Calculated properties

According to r2SCAN+U, Ca2FeTeO6 in P-1 has an average electron effective mass of 0.52 m_e.